First-principles data

Na₂ZnO₂ (space group I4/mmm, No. 139) | DFT-HSE06 | theoretical electronic band gap 3.2 eV
ScSeO₃Cl (space group P2₁/m, No. 11) | DFT-PBEsol | relative permittivity ε_r (electronic contribution, averaged over directions) 3.777 | n_avg (long-wavelength limit, mean over directions) 1.944
Co2Fe (space group C2/c), +2.4% uniaxial strain along [010] | DFT-PBEsol | lowest q = 0 optical phonon frequency ν_opt (minus sign if imaginary) 82.10 cm-1
In2PSb (space group R3m) | MACE-MPA-0 (machine-learned potential) | elastic modulus C44 15.99 GPa | Poisson's ratio ν_H in the Hill approximation 0.331 | empirically estimated Vickers hardness 2.759 GPa | aggregate compressional wave velocity V_P 3.770 km s⁻¹ | v_t (polycrystal) 1.895 km s⁻¹ | elastic Debye temperature θ_D 201.0 K